We ran PBEsol on the (11-20) surface of PdZn (R-3m) (5.7 Å film) (remark: doubtful: it includes the strain energy of another functional's geometry) and found that its surface energy is 1.55 J/m2.

When a neutral Ta-on-W antisite in TaW2C3 (P-6m2) (24-atom cell) is calculated with revTPSS, the density of states within about 0.4 eV of the Fermi level is 0.432 states/eV per atom.

We ran PBE+D3(BJ) on a two-dimensional crystal of Ga1 In1 S1 Se1 (R3m, no. 160) (4 layers) and found that its mean distance to the nearest neighbour is 2.508 Å, its height between the outermost atoms is 29.01 Å and its mean spacing of the layers is 8.000 Å.

We ran rVV10 on a sheet of SnPb3O4 (I4mm) (2 layers) and found that its cleavage energy is 0.52 J/m2.

When N3 V1 Zr2 (P-3m1, no. 164) is calculated with PBE (remark: doubtful), the density of states within about 0.4 eV of the Fermi level is 0.539 states/eV per atom.

When Ga5AlAs5Sb (P3m1) is calculated with PBE (remark: doubtful: it includes the strain energy of another functional's geometry), the energy of formation is -0.31 eV/atom.

We ran PBEsol on a (001) film of PbSe (about 9 Å thick, with Ba for the outermost Pb) and found that its computed smallest direct gap is 1.204 eV.

We ran PBE on a P substitutional on As in loellingite FeAs<sub>2</sub> (25% P) and found that its lattice constant a is 5.230 Å, its lattice constant b is 5.916 Å, its lattice constant c is 2.853 Å, its mean distance from the doped site to its 4 nearest neighbours is 2.313 Å and its change in volume per atom is -4.272 %.

We ran HSE06@PBE on a two-dimensional crystal of ordered Hf<sub>0.75</sub>Zr<sub>0.25</sub>Se<sub>2</sub> (P-3m1, no. 164) (1 layer) and found that its computed smallest direct gap is 1.259 eV.

When a (110) slab of Co1 Mn1 Ni2 (F-43m, no. 216) (4.0 Å film) is calculated with PBEsol, the work function is 4.74 eV.

When a (110)-oriented slab of Fe1 Ni1 (about 10 Å thick) is calculated with PBEsol (remark: doubtful), the spin polarisation near the Fermi level is -60.71 %.

We ran r2SCAN on an As substitutional on Si in Ca1 Pd2 Si2 (I4/mmm, no. 139) (1 in 10) and found that its density of states within about 0.4 eV of the Fermi level is 0.472 states/eV per atom.

We ran LDA (VWN) on a (0001) slab of Ge (P6<sub>3</sub>/mmc, no. 194) (17.4 Å film) and found that its density of states within about 0.2 eV of the Fermi level is 0.380 states/eV per atom.

We ran PBEsol on ThRu2 (I41/amd) (under +1% of biaxial strain in the (001) plane) and found that its lattice constant a is 5.406 Å and its lattice constant c is 7.432 Å.

We ran PBEsol on As2 B3 N1 (Cmc2<sub>1</sub>, no. 36) and found that its bulk modulus is 187 GPa.

We ran PW91 on a (0001)-oriented slab of Ag (about 14 Å thick, with Rh for the outermost Ag) and found that its work function is 5.32 eV.

We ran rev-vdW-DF2 on ordered GeS<sub>0.25</sub>Se<sub>0.75</sub> (Pm, no. 6) and found that its bulk modulus is 29 GPa.

We ran PBE+D3(BJ) on a two-dimensional crystal of Sb1 Sc1 Se2 Te1 (R3m, no. 160) (1 layer) and found that its cleavage energy is 0.49 J/m2.

We ran LDA on a neutral Se vacancy (next to 3 W) in WTaSe4 (P-6m2) (24-atom cell) (remark: doubtful) and found that its density of states within about 0.4 eV of the Fermi level is 0.446 states/eV per atom.

When a (100) slab of Cu2 Pt1 (I4/mmm, no. 139) (6.9 Å film) is calculated with WC (remark: doubtful: it includes the strain energy of another functional's geometry), the surface energy is 2.10 J/m2.

When Cs1 O2 (I4/mmm, no. 139) (under -2% of biaxial strain in the (001) plane) is calculated with AM05, the density of states within about 0.4 eV of the Fermi level is 1.431 states/eV per atom.

When an Au substitutional on Ag in Ag1 Ti2 (I4/mmm, no. 139) (1 in 9) is calculated with LDA, the lattice constant a is 2.851 Å, the mean distance from the doped site to its 12 nearest neighbours is 2.853 Å and the change in volume per atom is 0.009 %.

We ran WC on the (010) surface of La2ScInO6 (P21/c) (5.9 Å film) and found that its electron affinity is 2.34 eV.

When Al1 O3 Sc1 (R3c, no. 161) is calculated with HSE06, the computed band gap is 6.69 eV.